Formula  Symmetry  Case  Method  Remark  Result
monoclinic hafnium oxide  P2_1/c  nearest-neighbor Y_Hf–H_i pair, total spin moment of 1 μB in the -1 charge state and 0 μB in the -2 charge state, with a metastable structure in the -2 charge state  DD-r2SCAN  one charge is never the lowest (negative U); a lower electronic state was found; the pair isn't bound at some charges; such barriers missed their lab check, and real ones can be far lower  classical thermal barrier for electron capture from the 1D configuration-coordinate model, starting charge state -1 0.07 eV; Eb (Marcus), electron capture, q = -1 0.08 eV
alpha-alumina  R-3c  W_i, total spin moment of 0 μB in the +4 charge state and 1 μB in the +3 charge state  HISS  the same atoms are lower as another defect; a lower electronic state was found; one charge is never the lowest (negative U); the spin is unsure; it has rearranged away from the named sites; such barriers missed their lab check, and real ones can be far lower  classical thermal barrier for hole capture from the 1D configuration-coordinate model, starting charge state +3 1.16 eV; Marcus barrier for valence-band hole capture by the +3 charge state 1.10 eV
tetragonal strontium titanate  -  Ru_Ti, total spin moment of 3 μB in the +1 charge state and 2 μB in the 0 charge state  HISS  depends on the cell's size; may include a distortion of the host itself; from an extrapolated curve; such barriers missed their lab check, and real ones can be far lower  classical thermal barrier for electron capture from the 1D configuration-coordinate model, starting charge state +1 0.21 eV
bixbyite In2O3  Ia-3  Te on O's site, net spin 0 μB at charge +6 and 1 μB at charge +5, in a metastable form at charge +6  r2SCAN meta-GGA  it has rearranged away from the named sites; a lower state was found; one charge is never the lowest (negative U); an unsure charge correction; one vibration describes it poorly; from an extrapolated curve; such barriers missed their lab check, and real ones can be far lower  classical thermal barrier for electron capture from the 1D configuration-coordinate model, starting charge state +6 0.04 eV; Eb (Marcus), electron capture, q = +6 0.01 eV
β-gallium oxide  C2/m  nearest-neighbor Hf_Ga–V_Ga pair, first Ga site 4-coordinate by O, mean 1.84 Å, second Ga site 4-coordinate by O, mean 1.84 Å, spin-only moments 1 μB (charge -1) and 0 μB (charge -2), charge -1 in a higher-lying local minimum  HSE06 hybrid DFT  it has rearranged away from the named sites; one charge is never the lowest (negative U); the carrier changes its orbital on the way; such barriers missed their lab check, and real ones can be far lower  classical thermal barrier for electron capture from the 1D configuration-coordinate model, starting charge state -1 0.34 eV; Eb (Marcus), electron capture, q = -1 0.47 eV
diamond cubic silicon  -  Si_i, total spin moment of 1 μB in the +1 charge state and 0 μB in the 0 charge state, with a metastable structure in the 0 charge state  DD-r2SCAN  one charge is never the lowest (negative U); one vibration describes it poorly; from an extrapolated curve; such barriers missed their lab check, and real ones can be far lower  classical thermal barrier for electron capture from the 1D configuration-coordinate model, starting charge state +1 0.21 eV; classical thermal barrier for hole capture from the 1D configuration-coordinate model, starting charge state 0 0.04 eV
rutile tin dioxide  P4_2/mnm  Zn_Sn, total spin moment of 2 μB in the 0 charge state and 1 μB in the -1 charge state  HISS  the same atoms are lower as another defect; such barriers missed their lab check, and real ones can be far lower  classical thermal barrier for electron capture from the 1D configuration-coordinate model, starting charge state 0 0.15 eV; Eb (Marcus), electron capture, q = 0 0.15 eV; Marcus barrier for valence-band hole capture by the -1 charge state 0.01 eV
monoclinic zirconia  -  La_Zr, total spin moment of 1 μB in the 0 charge state and 0 μB in the -1 charge state  DD-r2SCAN  the same atoms are lower as another defect; such barriers missed their lab check, and real ones can be far lower  classical thermal barrier for electron capture from the 1D configuration-coordinate model, starting charge state 0 1.32 eV
rutile TiO2  P42/mnm  Y on Ti's site, net spin 1 μB at charge 0 and 0 μB at charge -1  DD-r2SCAN  depends on the cell's size; such barriers missed their lab check, and real ones can be far lower  classical thermal barrier for electron capture from the 1D configuration-coordinate model, starting charge state 0 0.65 eV
β-silicon nitride  P6_3/m  nearest-neighbor Hf_Si–Mg_Si pair, total spin moment of 1 μB in the -1 charge state and 0 μB in the -2 charge state  DD-r2SCAN  from an extrapolated curve; such barriers missed their lab check, and real ones can be far lower  classical thermal barrier for hole capture from the 1D configuration-coordinate model, starting charge state -2 0.71 eV
sinoite (disilicon dinitride oxide)  -  Co_Si, total spin moment of 6 μB in the +1 charge state and 5 μB in the 0 charge state  HSE06 hybrid DFT  such barriers missed their lab check, and real ones can be far lower  classical thermal barrier for hole capture from the 1D configuration-coordinate model, starting charge state 0 0.11 eV
zincblende indium phosphide  -  Pd_In, total spin moment of 3 μB in the 0 charge state and 2 μB in the -1 charge state  r2SCAN meta-GGA  the spin is unsure; from an extrapolated curve; such barriers missed their lab check, and real ones can be far lower  classical thermal barrier for electron capture from the 1D configuration-coordinate model, starting charge state 0 0.20 eV; classical thermal barrier for hole capture from the 1D configuration-coordinate model, starting charge state -1 0.35 eV
4H-silicon carbide  P6_3mc  nearest-neighbor P_Si–V_C pair, at the h site of Si and the k site of C, spin moment 1 μB in charge state 0 and 0 μB in charge state -1  DD-r2SCAN  such barriers missed their lab check, and real ones can be far lower  classical thermal barrier for electron capture from the 1D configuration-coordinate model, starting charge state 0 0.10 eV; Eb (Marcus), electron capture, q = 0 0.05 eV; Marcus barrier for valence-band hole capture by the -1 charge state 1.72 eV
wurtzite AlN  P63mc  Re on Al's site, net spin 0 μB at charge 0 and 1 μB at charge -1, in a metastable form at charge -1  r2SCAN meta-GGA  such barriers missed their lab check, and real ones can be far lower  classical thermal barrier for electron capture from the 1D configuration-coordinate model, starting charge state 0 0.01 eV; Eb (Marcus), electron capture, q = 0 0.01 eV
B1 magnesium oxide  -  V_Mg, total spin moment of 1 μB in the -1 charge state and 0 μB in the -2 charge state  HSE06 hybrid DFT  from an extrapolated curve; such barriers missed their lab check, and real ones can be far lower  classical thermal barrier for hole capture from the 1D configuration-coordinate model, starting charge state -2 0.01 eV; Marcus barrier for valence-band hole capture by the -2 charge state 0.00 eV
C  Fd-3m  Zr on C's site, net spin 0 μB at charge 0 and 1 μB at charge -1  r2SCAN meta-GGA  such barriers missed their lab check, and real ones can be far lower  classical thermal barrier for electron capture from the 1D configuration-coordinate model, starting charge state 0 0.11 eV
cubic yttrium oxide  -  N_O, total spin moment of 2 μB in the +3 charge state and 1 μB in the +2 charge state  r2SCAN meta-GGA  it has rearranged away from the named sites; one charge is never the lowest (negative U); such barriers missed their lab check, and real ones can be far lower  classical thermal barrier for electron capture from the 1D configuration-coordinate model, starting charge state +3 2.39 eV
α-quartz SiO2  P3221  Zr on Si's site next to interstitial O, net spin 0 μB at charge 0 and 1 μB at charge -1  r2SCAN meta-GGA  a lower electronic state was found; from an extrapolated curve; such barriers missed their lab check, and real ones can be far lower  classical thermal barrier for electron capture from the 1D configuration-coordinate model, starting charge state 0 0.02 eV
zircon-type hafnium silicate  -  Sb_Hf, total spin moment of 0 μB in the +1 charge state and 1 μB in the 0 charge state  DD-r2SCAN  one charge is never the lowest (negative U); such barriers missed their lab check, and real ones can be far lower  classical thermal barrier for electron capture from the 1D configuration-coordinate model, starting charge state +1 1.47 eV; Eb (Marcus), electron capture, q = +1 1.58 eV; classical thermal barrier for hole capture from the 1D configuration-coordinate model, starting charge state 0 1.76 eV; Marcus barrier for valence-band hole capture by the 0 charge state 1.24 eV
zincblende zinc sulfide  F-43m  S_Zn, total spin moment of 0 μB in the +2 charge state and 1 μB in the +1 charge state  r2SCAN meta-GGA  the spin is unsure; one charge would lose its carrier to a band; such barriers missed their lab check, and real ones can be far lower  classical thermal barrier for hole capture from the 1D configuration-coordinate model, starting charge state +1 0.33 eV; Marcus barrier for valence-band hole capture by the +1 charge state 0.20 eV
InGaZnO4  P2/m  Hf on In's site next to interstitial O, with its cations ordered, on the In site with 6 O neighbours at a mean 2.19 Å, net spin 1 μB at charge 0 and 0 μB at charge -1  HSE06 hybrid DFT  one charge is never the lowest (negative U); such barriers missed their lab check, and real ones can be far lower  classical thermal barrier for electron capture from the 1D configuration-coordinate model, starting charge state 0 0.13 eV; Eb (Marcus), electron capture, q = 0 0.11 eV; Marcus barrier for valence-band hole capture by the -1 charge state 0.11 eV
wurtzite GaN  P63mc  Be on Ga's site next to a vacancy of Ga, net spin 2 μB at charge 0 and 3 μB at charge -1  r2SCAN meta-GGA  the same atoms are lower as another defect; may be a broken-symmetry spin state; the spin is unsure; such barriers missed their lab check, and real ones can be far lower  classical thermal barrier for electron capture from the 1D configuration-coordinate model, starting charge state 0 2.41 eV; Eb (Marcus), electron capture, q = 0 1.97 eV; Marcus barrier for valence-band hole capture by the -1 charge state 0.01 eV
zincblende gallium phosphide  F-43m  Nb_Ga, total spin moment of 1 μB in the +1 charge state and 2 μB in the 0 charge state  r2SCAN meta-GGA  such barriers missed their lab check, and real ones can be far lower  classical thermal barrier for hole capture from the 1D configuration-coordinate model, starting charge state 0 0.10 eV; Marcus barrier for valence-band hole capture by the 0 charge state 0.09 eV
wurtzite ZnO  P63mc  Bi on Zn's site, net spin 0 μB at charge +3 and 1 μB at charge +2  HSE06 hybrid DFT  one vibration describes it poorly; such barriers missed their lab check, and real ones can be far lower  classical thermal barrier for electron capture from the 1D configuration-coordinate model, starting charge state +3 0.99 eV; Eb (Marcus), electron capture, q = +3 0.42 eV; classical thermal barrier for hole capture from the 1D configuration-coordinate model, starting charge state +2 0.33 eV; Marcus barrier for valence-band hole capture by the +2 charge state 0.21 eV
h-BN  P63/mmc  Be on B's site, net spin 1 μB at charge 0 and 0 μB at charge -1  HISS  from an extrapolated curve; such barriers missed their lab check, and real ones can be far lower  classical thermal barrier for hole capture from the 1D configuration-coordinate model, starting charge state -1 0.21 eV